Simulation summary

| Crystal | Space group | Case | Functional | Average volume per atom [Å3/atom] |
|---|---|---|---|---|
| tetragonal Mo2IrNi | #123 | - | r2SCAN meta-GGA | 14 |
| rhombohedral Ge6SiC | #160 | ε_[0001] = -1%, uniaxial | r2SCAN meta-GGA | 20 |